Y/Al co-doped BaTiO$_3$ perovskite (6 Y replacing Ba and 6 Al replacing Ti per 8 f.u.), one SQS supercell, lattice and ions fully relaxed by DFT (LDA) (remark: not checked against measurements) -> ΔE vs. 0.25 BaTiO$_3$ (perovskite) + 0.75 YAlO$_3$ (perovskite) 305.5 meV per formula unit